| Formula | Symmetry | Method | Result | observed |
|---|---|---|---|---|
| BaLi₂P₂O₇ | C2/c, monoclinic | r2SCAN | hydrostatic pressure coefficient of the energy gap 99.3 meV/GPa; calculated band-gap deformation potential dE_g/d ln V -6.09 eV; calculated direct-gap volume deformation potential aV -6.26 eV; bulk modulus under hydrostatic loading 61.3 GPa | - |
| BiFeAs₂O₈ | I4̄m2, tetragonal | r²SCAN+U | hydrostatic pressure coefficient of the energy gap -31.8 meV/GPa; calculated band-gap deformation potential dE_g/d ln V 3.88 eV; calculated direct-gap volume deformation potential aV 3.88 eV; logarithmic derivative of the magnetic moment with respect to volume 0.05; bulk modulus under hydrostatic loading 122 GPa | - |
| C7H5MgNO5 | P21/c | r²SCAN+rVV10 | hydrostatic pressure coefficient of the energy gap -15.9 meV/GPa; calculated band-gap deformation potential dE_g/d ln V 0.43 eV; calculated direct-gap volume deformation potential aV 0.67 eV; bulk modulus under hydrostatic loading 26.8 GPa | - |
| CsCoCl3·2H2O | Pcca | r²SCAN+U | hydrostatic pressure coefficient of the energy gap -26.5 meV/GPa; calculated band-gap deformation potential dE_g/d ln V 0.52 eV; calculated direct-gap volume deformation potential aV 0.45 eV; logarithmic derivative of the magnetic moment with respect to volume 0.00; bulk modulus under hydrostatic loading 19.6 GPa | - |
| SeS₂ | P1, triclinic | r²SCAN+rVV10 | hydrostatic pressure coefficient of the energy gap -113 meV/GPa; calculated band-gap deformation potential dE_g/d ln V 1.15 eV; calculated direct-gap volume deformation potential aV 0.41 eV; bulk modulus under hydrostatic loading 10.2 GPa | - |
| Ga₂CaTe₄ | I4̄, tetragonal | r²SCAN+rVV10 | hydrostatic pressure coefficient of the energy gap -64.3 meV/GPa; calculated band-gap deformation potential dE_g/d ln V 1.28 eV; calculated direct-gap volume deformation potential aV 4.43 eV; bulk modulus under hydrostatic loading 19.9 GPa | - |
| MgCoSnO4 | Imma | r²SCAN+U | hydrostatic pressure coefficient of the energy gap 15.0 meV/GPa; calculated band-gap deformation potential dE_g/d ln V -2.28 eV; calculated direct-gap volume deformation potential aV -2.28 eV; logarithmic derivative of the magnetic moment with respect to volume 0.06; bulk modulus under hydrostatic loading 153 GPa | - |
| ZnYCsSe₃ | Cmcm, orthorhombic | r²SCAN+rVV10 | hydrostatic pressure coefficient of the energy gap -69.0 meV/GPa; calculated band-gap deformation potential dE_g/d ln V 1.91 eV; calculated direct-gap volume deformation potential aV 0.21 eV; bulk modulus under hydrostatic loading 27.7 GPa | - |
| Ca₂SiS₄ | Ama2, orthorhombic | r2SCAN | hydrostatic pressure coefficient of the energy gap -53.0 meV/GPa; calculated band-gap deformation potential dE_g/d ln V 2.19 eV; calculated direct-gap volume deformation potential aV 0.20 eV; bulk modulus under hydrostatic loading 41.3 GPa | - |
| RuPtO₄ | I4₁md, tetragonal | r2SCAN | hydrostatic pressure coefficient of the energy gap -8.4 meV/GPa; calculated band-gap deformation potential dE_g/d ln V 2.18 eV; calculated direct-gap volume deformation potential aV 1.80 eV; logarithmic derivative of the magnetic moment with respect to volume 0.94; bulk modulus under hydrostatic loading 260 GPa | - |
| CdCu₂SiS₄ | I4̄2m, tetragonal | r2SCAN | hydrostatic pressure coefficient of the energy gap 56.1 meV/GPa; calculated band-gap deformation potential dE_g/d ln V -4.57 eV; calculated direct-gap volume deformation potential aV -4.57 eV; bulk modulus under hydrostatic loading 81.4 GPa | - |
| SnBa₂CsS₄Cl | I4/mcm, tetragonal | r²SCAN+rVV10 | hydrostatic pressure coefficient of the energy gap 52.0 meV/GPa; calculated band-gap deformation potential dE_g/d ln V -1.79 eV; calculated direct-gap volume deformation potential aV -1.95 eV; bulk modulus under hydrostatic loading 34.5 GPa | - |
| Li₆Be₃B₄O₁₂ | P1̄, triclinic | r2SCAN | hydrostatic pressure coefficient of the energy gap 77.9 meV/GPa; calculated band-gap deformation potential dE_g/d ln V -7.12 eV; calculated direct-gap volume deformation potential aV -7.09 eV; bulk modulus under hydrostatic loading 91.4 GPa | - |
| RuBiS | P2₁/c, monoclinic | r2SCAN | hydrostatic pressure coefficient of the energy gap 13.0 meV/GPa; calculated band-gap deformation potential dE_g/d ln V -1.64 eV; calculated direct-gap volume deformation potential aV -1.52 eV; bulk modulus under hydrostatic loading 126 GPa | - |
| defect chalcopyrite Al₂ZnSe₄ | - | r2SCAN | hydrostatic pressure coefficient of the energy gap 85.7 meV/GPa; calculated band-gap deformation potential dE_g/d ln V -3.84 eV; calculated direct-gap volume deformation potential aV -3.84 eV; bulk modulus under hydrostatic loading 44.8 GPa | bulk modulus 43.7 GPa (defect chalcopyrite, second-order Birch-Murnaghan fit, high-pressure X-ray diffraction) |
| CdGaSbS | R3m | r²SCAN+rVV10 | hydrostatic pressure coefficient of the energy gap 39.0 meV/GPa; calculated band-gap deformation potential dE_g/d ln V -2.26 eV; calculated direct-gap volume deformation potential aV -2.26 eV; bulk modulus under hydrostatic loading 58.0 GPa | - |
| VP₃O₉ | Cc, monoclinic | r²SCAN+U | hydrostatic pressure coefficient of the energy gap 0.8 meV/GPa; calculated band-gap deformation potential dE_g/d ln V -0.04 eV; calculated direct-gap volume deformation potential aV -0.01 eV; logarithmic derivative of the magnetic moment with respect to volume -0.05; bulk modulus under hydrostatic loading 56.4 GPa | - |
| W₃Te₄Se₂ | P6̄m2, hexagonal | r²SCAN+rVV10 | hydrostatic pressure coefficient of the energy gap 42.9 meV/GPa; calculated band-gap deformation potential dE_g/d ln V -1.37 eV; calculated direct-gap volume deformation potential aV -1.37 eV; bulk modulus under hydrostatic loading 32.0 GPa | - |
| Ga₂SrO₄ | P2₁, monoclinic | r2SCAN | hydrostatic pressure coefficient of the energy gap 31.4 meV/GPa; calculated band-gap deformation potential dE_g/d ln V -2.24 eV; calculated direct-gap volume deformation potential aV -2.24 eV; bulk modulus under hydrostatic loading 71.2 GPa | - |
| FeMg₂SrH₈ | P3̄m1, trigonal | r2SCAN | hydrostatic pressure coefficient of the energy gap 17.8 meV/GPa; calculated band-gap deformation potential dE_g/d ln V -1.02 eV; calculated direct-gap volume deformation potential aV -1.30 eV; bulk modulus under hydrostatic loading 57.0 GPa | - |
| ZnCoF4 | P21/c | r²SCAN+U | hydrostatic pressure coefficient of the energy gap 12.7 meV/GPa; calculated band-gap deformation potential dE_g/d ln V -1.46 eV; calculated direct-gap volume deformation potential aV -1.46 eV; logarithmic derivative of the magnetic moment with respect to volume 0.03; bulk modulus under hydrostatic loading 115 GPa | - |
| Sr₃BO₃P | P6₃/mmc, hexagonal | r2SCAN | hydrostatic pressure coefficient of the energy gap 40.3 meV/GPa; calculated band-gap deformation potential dE_g/d ln V -2.34 eV; calculated direct-gap volume deformation potential aV 0.87 eV; bulk modulus under hydrostatic loading 58.2 GPa | - |
| AgNiS₂O₈ | P1̄, triclinic | r²SCAN+U | hydrostatic pressure coefficient of the energy gap 12.1 meV/GPa; calculated band-gap deformation potential dE_g/d ln V -0.28 eV; calculated direct-gap volume deformation potential aV -0.39 eV; logarithmic derivative of the magnetic moment with respect to volume -0.37; bulk modulus under hydrostatic loading 23.2 GPa | - |
| C₉H₁₃ClNO₂P | P1̄, triclinic | r²SCAN+rVV10 | hydrostatic pressure coefficient of the energy gap -91.2 meV/GPa; calculated band-gap deformation potential dE_g/d ln V 0.85 eV; calculated direct-gap volume deformation potential aV 0.78 eV; bulk modulus under hydrostatic loading 9.4 GPa | - |
| MnCa₂N₂ | C2/m, monoclinic | r2SCAN | hydrostatic pressure coefficient of the energy gap 30.8 meV/GPa; calculated band-gap deformation potential dE_g/d ln V -2.59 eV; calculated direct-gap volume deformation potential aV -2.59 eV; logarithmic derivative of the magnetic moment with respect to volume 0.97; bulk modulus under hydrostatic loading 84.1 GPa | - |
| WCs₂Br₆ | Fm3̄m, cubic | r²SCAN+U+rVV10 | hydrostatic pressure coefficient of the energy gap -73.5 meV/GPa; calculated band-gap deformation potential dE_g/d ln V 1.15 eV; calculated direct-gap volume deformation potential aV 0.68 eV; logarithmic derivative of the magnetic moment with respect to volume 0.05; bulk modulus under hydrostatic loading 15.6 GPa | - |
| Al₂HgSe₄ | Fd3̄m, cubic | r2SCAN | hydrostatic pressure coefficient of the energy gap 60.7 meV/GPa; calculated band-gap deformation potential dE_g/d ln V -4.30 eV; calculated direct-gap volume deformation potential aV -4.29 eV; bulk modulus under hydrostatic loading 70.8 GPa | Al2HgSe4 (defect chalcopyrite, I-4): bulk modulus 66 GPa (second-order Birch-Murnaghan fit, high-pressure X-ray diffraction) |
| K₂C₄O₂S₂·2H₂O | P2₁/c, monoclinic | r²SCAN+rVV10 | hydrostatic pressure coefficient of the energy gap -223 meV/GPa; calculated band-gap deformation potential dE_g/d ln V 3.85 eV; calculated direct-gap volume deformation potential aV 3.85 eV; bulk modulus under hydrostatic loading 17.2 GPa | - |
| Hg₂Mg₂OF₆ | Fd3̄m, cubic | r2SCAN | hydrostatic pressure coefficient of the energy gap 15.0 meV/GPa; calculated band-gap deformation potential dE_g/d ln V -1.64 eV; calculated direct-gap volume deformation potential aV -1.53 eV; bulk modulus under hydrostatic loading 110 GPa | - |
| cubic inverse perovskite Ca₃SiO | - | r2SCAN | hydrostatic pressure coefficient of the energy gap -25.2 meV/GPa; calculated band-gap deformation potential dE_g/d ln V 1.67 eV; calculated direct-gap volume deformation potential aV 1.67 eV; bulk modulus under hydrostatic loading 66.0 GPa | - |
| PdMgF₆ | P3̄1c, trigonal | r2SCAN | hydrostatic pressure coefficient of the energy gap 23.0 meV/GPa; calculated band-gap deformation potential dE_g/d ln V -1.11 eV; calculated direct-gap volume deformation potential aV -1.11 eV; bulk modulus under hydrostatic loading 48.4 GPa | - |
| MnY₂Se₄ | Fd3̄m, cubic | r²SCAN+rVV10 | hydrostatic pressure coefficient of the energy gap -40.5 meV/GPa; calculated band-gap deformation potential dE_g/d ln V 2.42 eV; calculated direct-gap volume deformation potential aV 2.42 eV; logarithmic derivative of the magnetic moment with respect to volume 0.07; bulk modulus under hydrostatic loading 59.8 GPa | - |